DFT results

According to ωB97X-D3(BJ), gaseous ZrH(NHMe)3⁻ (doublet, anion of: hydridotris(methylamido)zirconium) (remark: the ion is at best metastable) has a largest N-Zr-N angle of 122 degrees. According to ωB97X-D3(BJ), gaseous ZrCl(NH2)3⁻ (doublet, anion of: triamidochlorozirconium) (remark: the ion is at best metastable) has a largest N-Zr-N angle of 140 degrees.